| crystal | system | method | remark | result |
|---|---|---|---|---|
| monoclinic HfO2(010) between TiN(001) electrodes with 7.5 more O per nm² | N vacancy (4.4 Å into the electrode from the electrode's outer plane; nearest its centre are Ti at 2.2 Å, Ti at 2.2 Å and Ti at 2.3 Å) in a stack | PBEsol on r2SCAN geometries | atoms' shifts narrowly missed their lab check; one small model of the interface | defect-induced ΔE$_{B}$(Ti 2p) (initial state, averaged over 2 atoms 2.2 Å from the defect center) -0.24 eV; defect-induced ΔE$_{B}$(Ti 2p) (initial state, averaged over 2 atoms 2.3 Å from the defect center) -0.27 eV; defect-induced Ti 2p BE shift in the initial-state approximation (one atom, 2.4 Å from the defect center) -0.17 eV; defect-induced Ti 2p BE shift in the initial-state approximation (one atom, 2.5 Å from the defect center) -0.12 eV; defect-induced N 1s BE shift in the initial-state approximation (one atom, 2.8 Å from the defect center) -0.05 eV; defect-induced initial-state N 1s binding-energy shift for one atom 2.9 Å from the defect center (lower-valued of 2 site types at that distance) -0.02 eV |
| orthorhombic Hf$_{0.5}$Zr$_{0.5}$O$_{2}$ capacitor with TiN(111) electrodes and an excess of 5.6 oxygen atoms per nm² | interstitial O (1.5 Å into the orthorhombic Hf0.5Zr0.5O2 from the electrode's outer plane that the polarization points away from; nearest its centre are O at 0.0 Å, Ti at 2.0 Å and Zr at 2.2 Å) in a stack | PBEsol on r2SCAN geometries | atoms' shifts narrowly missed their lab check; one small model of the interface; the oxide has a head-to-head domain wall; includes a wider rearrangement of the stack; atoms move off their sites | defect-induced Ti 2p BE shift in the initial-state approximation (one atom, 2.0 Å from the defect center) -0.01 eV; defect-induced Zr 3d BE shift in the initial-state approximation (one atom, 2.2 Å from the defect center) -0.18 eV; defect-induced Ti 2p BE shift in the initial-state approximation (one atom, 2.2 Å from the defect center) 0.07 eV; defect-induced Zr 3d BE shift in the initial-state approximation (one atom, 2.3 Å from the defect center) -0.41 eV; defect-induced initial-state O 1s binding-energy shift for one atom 2.5 Å from the defect center (lower-valued of 2 site types at that distance) -1.06 eV; initial-state ΔBE(O 1s) due to the defect (single atom, higher ΔBE of 2 site types 2.5 Å from defect center) -0.21 eV |